* Ca6Sb2AsP [P21/c], Fe_Ca center, Wyckoff 4e, x = 0.37, y = 0.05, z = 0.25: HSE06 hybrid DFT (remark: further charges may be stable) E(+1/0) - E_VBM 0.41 eV, donor ionization energy (+1/0) 1.29 eV